transition-state theory on r2SCAN+rVV10 predicts that the reaction [C2H3O2]* + Ru(EtCp)(dmpd) → dmpd* + [C2H3O2]Ru(EtCp)* (Ru(EtCp)(dmpd) = (2,4-dimethylpentadienyl)(ethylcyclopentadienyl)ruthenium) at a full inhibitor layer of acetic acid (bound by AcOH → C2H3O2* + ½ H2; 5.6 per nm²) on bare TiN(100) (1.78 nm² cell, gas at 10 Pa) (remark: not checked against measurements; from a constrained structure, not a true saddle; with estimated vibrations) has a log10 of the reaction probability per surface collision at 250 °C of -54.4.